HSEsol run on Ge, cobalt substitutional, lowest-energy configuration for each charge state finished: relaxation volume in charge state -2 with the Fermi level at the valence band maximum = -0.1 Å^3, relaxation volume (charge state -2, electron reservoir at the CBM) = -15.8 Å^3, linear strain dependence of the formation energy under in-plane biaxial tension on (001), defect charge -2, Fermi level pinned at the valence band edge = 1 meV/%, strain sensitivity of the charged-state formation energy at the VBM, q = -2, uniaxial tensile stress along [110], signed per unit tensile strain = 0 meV/%